DFT results

Formula & Space group & Theory & Result \\
\hline
Pb6S2Se3Te & P3m1 & GGA-PBEsol & theoretical widest band gap in the vicinity of the Fermi level 0.253 eV; theoretical energy of the lowest unoccupied state relative to the highest occupied state 0.253 eV \\
Cu2PdSc4Mg & R-3m & GGA-PBEsol & density of states within about 0.2 eV of the Fermi energy 0.793 states/eV per atom; modulus of rigidity (Hill average) 32.53 GPa; Young's modulus (Voigt–Reuss–Hill average) 86.61 GPa; C11 136.7 GPa; C12 67.95 GPa; C13 54.74 GPa \\